crystal, case, theory, remark, QTAIM charge of the reacting Ru atom at the transition state [e], QTAIM charge of the reacting C atom at the transition state [e], QTAIM charge of the reacting H atom at the transition state [e]
clean ruthenium (0001) surface, "reaction Ru(EtCp)2 → C14H17Ru* + H* (by C-H scission; Ru(EtCp)2 = bis(ethylcyclopentadienyl)ruthenium) at a full inhibitor layer of chlorotrimethylsilane (bound by SiMe3Cl → SiC3H8Cl* + ½ H2; 1.9 per nm²), less one molecule per cell,, slab cell with a surface area of 1.57 nm²", r2SCAN+rVV10, "an unconfirmed saddle; the inhibitors move aside, over an unknown barrier; the reference layer relaxed to a lower form", 0.09, -0.27, -0.02